First-principles data

Task: estimate the r2SCAN+D3(BJ) result for the (010) face of CP2Sc4 in Pbam, orthorhombic (5.2 Å film).
Answer: surface energy per unit area 1.98 J m-2